First-principles data

compound; case; method; mean bond length from Ni to the ligand's sulfuryl O [Å]; mean nickel–oxygen distance for inner-sphere water ligands [angstrom]; no. of H-bonds donated to outer H₂O; hydrogen-bond number N_HB (donor: outer waters, acceptor: solute)
aqueous [Ni(SO4)(H2O)5]; "octahedral, triplet, ligand bound by 1 sulfuryl O; ligand, in any protonation state: sulfate"; B3LYP-D4/C-PCM with 12 explicit outer waters; 2.078; 2.100; 7; 8